1. Pb7Bi4Se13 [C2/m]: HSE06 electron Fermi-surface complexity factor calculated with the HSE06 hybrid functional 1.8, HSE06 conduction-band effective mass in the light-mass direction 0.09 m₀, HSE06 conduction-band effective mass in the heavy-mass direction 5.23 m₀, smallest HSE06-calculated vertical energy difference between the electron band and the next band near the CB edge 0.16 eV, assured Fermi surface complexity factor for electrons from HSE06 1.8, assured DOS mass md* for electrons from HSE06 0.24 m₀
2. Ca2HfSnN4 [C2/m]: HSE06 electron Fermi-surface complexity factor calculated with the HSE06 hybrid functional 3.3, HSE06 conduction-band effective mass in the light-mass direction 0.30 m₀, HSE06 conduction-band effective mass in the heavy-mass direction 0.71 m₀, smallest HSE06-calculated vertical energy difference between the electron band and the next band near the CB edge 0.68 eV, assured Fermi surface complexity factor for electrons from HSE06 1.7, assured DOS mass md* for electrons from HSE06 0.58 m₀
3. TaRhGe [F-43m]: HSE06 electron Fermi-surface complexity factor calculated with the HSE06 hybrid functional 3.3, HSE06 conduction-band effective mass in the light-mass direction 0.32 m₀, HSE06 conduction-band effective mass in the heavy-mass direction 0.32 m₀, smallest HSE06-calculated vertical energy difference between the electron band and the next band near the CB edge 0.42 eV, assured Fermi surface complexity factor for electrons from HSE06 3.3, assured DOS mass md* for electrons from HSE06 0.70 m₀
4. PbSn2PoTe2 [I4/mmm]: HSE06 electron Fermi-surface complexity factor calculated with the HSE06 hybrid functional 21.7, HSE06 conduction-band effective mass in the light-mass direction 0.17 m₀, HSE06 conduction-band effective mass in the heavy-mass direction 0.18 m₀, smallest HSE06-calculated vertical energy difference between the electron band and the next band near the CB edge 0.28 eV, assured Fermi surface complexity factor for electrons from HSE06 21.7, assured DOS mass md* for electrons from HSE06 1.34 m₀
5. ordered GeSe0.5S0.5 [P21/m]: HSE06 electron Fermi-surface complexity factor calculated with the HSE06 hybrid functional 4.9, HSE06 conduction-band effective mass in the light-mass direction 0.09 m₀, HSE06 conduction-band effective mass in the heavy-mass direction 1.70 m₀, smallest HSE06-calculated vertical energy difference between the electron band and the next band near the CB edge 0.58 eV, assured Fermi surface complexity factor for electrons from HSE06 4.8, assured DOS mass md* for electrons from HSE06 0.70 m₀
6. NaLi2YP2 [P-3m1]: HSE06 electron Fermi-surface complexity factor calculated with the HSE06 hybrid functional 4.3, HSE06 conduction-band effective mass in the light-mass direction 0.40 m₀, HSE06 conduction-band effective mass in the heavy-mass direction 0.76 m₀, smallest HSE06-calculated vertical energy difference between the electron band and the next band near the CB edge 2 eV, assured Fermi surface complexity factor for electrons from HSE06 4.3, assured DOS mass md* for electrons from HSE06 1.26 m₀
7. ThTeSe2 [Pm]: HSE06 electron Fermi-surface complexity factor calculated with the HSE06 hybrid functional 17.0, HSE06 conduction-band effective mass in the light-mass direction 0.09 m₀, HSE06 conduction-band effective mass in the heavy-mass direction 31.05 m₀, smallest HSE06-calculated vertical energy difference between the electron band and the next band near the CB edge 0.26 eV, assured Fermi surface complexity factor for electrons from HSE06 13.9, assured DOS mass md* for electrons from HSE06 1.52 m₀
8. 2H-WSe2 [P63/mmc]: HSE06 electron Fermi-surface complexity factor calculated with the HSE06 hybrid functional 5.7, HSE06 conduction-band effective mass in the light-mass direction 0.48 m₀, HSE06 conduction-band effective mass in the heavy-mass direction 0.49 m₀, smallest HSE06-calculated vertical energy difference between the electron band and the next band near the CB edge 0.73 eV, assured Fermi surface complexity factor for electrons from HSE06 5.7, assured DOS mass md* for electrons from HSE06 1.55 m₀